Calculated properties

Formula  Symmetry  Case  Method  Remark  Computed band gap E_g [eV]
Ni2PdCoFe4  I4mm, #107  (100) slab, 5.4 Å thin film  PBEsol  -  0.00
wolframite-type iron(II) molybdate  -  (110) slab, 3.6 Å thin film  HSE06  doubtful  1.61
KBaHgSb  F-43m  (110) surface, 5.8 Å film  r2SCAN  -  1.08
HfTaS3Se  Pm  sheet, 3 layers  TM  -  0.00
VSeSH  Pm  -  HSE12  -  1.65
BiCuSrSe3  P21/m, #11  (010) slab, 4.1 Å thin film  HSE06  -  2.19
Cu2Ti  P63/mmc, #194  -  HSE12  -  0.00
WTa3C3  R3m, #160  -  HSE06  -  0.00
Ga3P2As  Cc, #9  -  HISS  -  2.42
Ga5InMg6  C2/m, #12  -  mTASK  -  0.00
NbRhAl2  Cmmm  -  MS-PBEl  -  0.00
Ga3AlCd4As4S4  R3m, #160  -  B1WC  -  1.55